We ran HISS on HgPb2I2Cl2 (Cm) and found that its average volume per atom is 40.8 Å^3/atom.
When YHOSe (P21/m) (-4.5% biaxial strain in the (001) plane) is calculated with PBEsol, the strain energy is 28.74 meV per atom and the mean in-plane stress σ∥ (positive = tensile) is -6.393 GPa.
When Sb4GaNAs4 (I-4) (on the lattice of In4GaNAs4) is calculated with PBEsol (remark: without LO-TO splitting), the top zone-centre optical mode is 340 cm^-1.
We ran TASK on ordered KMgP0.5Sb0.5 (P4mm) (remark: doubtful) and found that its harmonic average of the effective mass of holes over crystal directions is 0.707 m0.
When luzonite-type In0.75Ga0.25As (P-43m) is calculated with BEEF-vdW, the average volume per atom is 28.6 Å^3/atom.
When Na2YScSeS3 (Pm) is calculated with HSE06, the computed direct gap Eg,dir is 2.759 eV.
When MgYAlSi2 (P3m1) is calculated with PET-OMat-S (machine-learned potential), the Hill shear modulus is 43.27 GPa, the Young's modulus (Voigt–Reuss–Hill average) is 105.8 GPa, the elastic stiffness c11 is 124.4 GPa, the elastic stiffness c12 is 39.93 GPa, the elastic stiffness c13 is 36.79 GPa and the elastic stiffness c33 is 100.0 GPa.
When Sn7Se5Te2 (R-3m) (+2.25% shear strain between [11-20] and [0001]) is calculated with PBEsol, the strain energy is 2.192 meV per atom and the shearing stress (τ) is 1.132 GPa.